Simulation summary

| Formula | Symmetry | Case | Functional | Remark | net p-electron spin within the atom's projector augmented-wave sphere [electrons] |
|---|---|---|---|---|---|
| Hf1 O4 Si1 | I4_1/amd, no. 141 | La–H defect pair (La_Hf–H_i), charge -1, spin 1/2, about C1 symmetry, nucleus: O with 1 Si at 1.61 Å, 1 Hf at 2.11 Å and 1 La at 2.34 Å, 2.0 Å from the atom with the most spin | HSE06 | this charge is never the stable one | 0.056 |
| ferroelectric orthorhombic HfO2 | - | substitutional W on the Hf site, charge -2, spin 1, about C1 symmetry, nucleus: O with 3 Hf at 2.12 to 2.24 Å and 1 W at 2.20 Å, 2.2 Å from the atom with the most spin | HSE06 | this charge is never the stable one; the electron may be partly the host's own | 0.020 |
| low quartz (SiO2) | - | Al–Sn defect pair (Al_Si–Sn_Si), charge 0, spin 1/2, about C1 symmetry, nucleus: O with 1 Si at 1.61 Å and 1 Al at 1.71 Å, 2.52 Å from the atom with the most spin | HSE06 | HSE06, which gave the structure, may spread the hole too far | 0.156 |
| HfZrO4 | Pc | S on O's site, polar orthorhombic phase, Hf and Zr in alternate (001) planes, charge +1, spin 1/2, on the O site with 2 Hf and 1 Zr at a mean 2.11 Å, about C1 symmetry, nucleus: O with 2 Zr at 2.05 to 2.14 Å and 1 Hf at 2.14 Å, 3.02 Å from the atom with the most spin | HSE06 | this charge is never the stable one | 0.015 |
| rutile GeO2 | - | substitutional Ag on the Ge site, charge 0, spin 1/2, about D2h symmetry, nucleus: O with 3 Ge at 1.86 to 1.89 Å, 4.38 Å from the atom with the most spin, mean of 2 alike | HSE06 | - | 0.019 |
| β-Ga2O3 | - | Fe–Mg defect pair (Fe_Ga–Mg_Ga), charge 0, spin 2, on the Ga site with 6 O at a mean 2.00 Å and the Ga site with 6 O at a mean 2.00 Å, about C1 symmetry, nucleus: O with 2 Ga at 1.87 to 1.99 Å and 1 Fe at 1.89 Å, 1.89 Å from the atom with the most spin | HSE06 | - | 0.025 |
| wurtzite AlN | P6_3mc, no. 186 | Ga–Ti defect pair (Ga_Al–Ti_Al), charge 0, spin 1/2, about C1 symmetry, nucleus: N with 2 Al at 1.87 Å, 1 Ga at 1.93 Å and 1 Ti at 2.05 Å, 2.05 Å from the atom with the most spin | HSE06 | - | -0.001 |
| hexagonal BN | - | Be–Be defect pair (Be_B–Be_B), at the measured lattice, charge 0, spin 1, about C1 symmetry, nucleus: Be with 3 N at 1.60 to 1.65 Å, part of the defect, 1.6 Å from the atom with the most spin | HSE06 | - | 0.003 |
| anatase (TiO2) | - | substitutional Cr on the Ti site, charge +1, spin 1/2, about Cs symmetry, nucleus: O with 1 Cr at 1.63 Å and 2 Ti at 2.24 to 2.35 Å, 1.63 Å from the atom with the most spin | HSE06 | - | -0.164 |
| alpha-Al2O3 | R-3c | La on Al's site next to a vacancy of O, charge -1, spin 1/2, about C1 symmetry, nucleus: O with 3 Al at 1.79 to 1.90 Å and 1 La at 2.45 Å, 2.45 Å from the atom with the most spin | HSE06 | - | 0.019 |
| A-type La2O3 | - | Ge–Ge defect pair (Ge_La–Ge_La), charge +1, spin 1/2, about C1 symmetry, nucleus: O with 1 Ge at 1.87 Å and 5 La at 2.76 to 3.03 Å, 1.87 Å from the atom with the most spin | HSE06 | this charge is never the stable one | 0.111 |
| N2 O1 Si2 | Cmc2_1, no. 36 | F–O defect pair (F_O–O_N), charge +1, spin 1/2, about C1 symmetry, nucleus: N with 3 Si at 1.71 to 1.74 Å, 1.71 Å from the atom with the most spin | HSE06 | this charge is never the stable one | 0.026 |
| zincite (ZnO) | - | Li–vacancy defect pair (Li_Zn–V_O), charge 0, spin 1/2, about Cs symmetry, nucleus: O with 4 Zn at 1.94 to 1.99 Å, 1.94 Å from the atom with the most spin, mean of 2 alike, the lower in isotropic coupling's size of 2 such | HSE06 | this charge is never the stable one | 0.016 |
| monoclinic ZrO2 | - | C–Ge defect pair (C_O–Ge_Zr), charge +1, spin 1/2, on the O site with 4 Zr at a mean 2.21 Å, about C1 symmetry, nucleus: O with 1 C at 1.41 Å and 3 Zr at 2.15 to 2.43 Å, 1.41 Å from the atom with the most spin | HSE06 | this charge is never the stable one | 0.091 |
| cubic Y2O3 | Ia-3, no. 206 | substitutional Ti on the Y site, charge +2, spin 1/2, on the Y site with 6 O at a mean 2.28 Å, about C1 symmetry, nucleus: O with 3 Y at 2.25 to 2.36 Å, with the most spin | HSE06 | - | 0.654 |
| rock-salt MgO | - | Al–Sc defect pair (Al_Mg–Sc_Mg), charge +1, spin 1/2, about C2v symmetry, nucleus: O with 1 Al at 1.96 Å and 5 Mg at 2.10 to 2.23 Å, 4.62 Å from the atom with the most spin, mean of 2 alike | HSE06 | - | 0.001 |
| beta-Si3N4 | P63/m | B on Si's site next to Mg on Si's site, charge -2, spin 1/2, about Cs symmetry, nucleus: N with 1 B at 1.60 Å and 2 Si at 1.72 to 1.73 Å, 2.52 Å from the atom with the most spin, mean of 2 alike | HSE06 | - | 0.026 |
| tetragonal SrTiO3 | I4/mcm | Rh on Ti's site, charge +1, spin 1, about C1 symmetry, nucleus: O with 1 Rh at 1.95 Å, 1 Ti at 2.02 Å and 3 Sr at 2.69 to 2.77 Å, 1.95 Å from the atom with the most spin, mean of 2 alike | HSE06 | some of the distortion may be the host's own | 0.035 |